First-principles data

## cobalt (Fm-3m), adsorbed atomic C on the (111) surface, unreconstructed, with the B step (close-packed, with a triangular microfacet), on the vicinal (332) surface with terraces 11.3 Å wide, one C per 7.3 Å of step, with C at the step, bonded to 1 Co of the terrace, 1 Co of the step's edge and 2 Co of the step's foot
PBEsol results
magnetic moment of C: 0.1 μB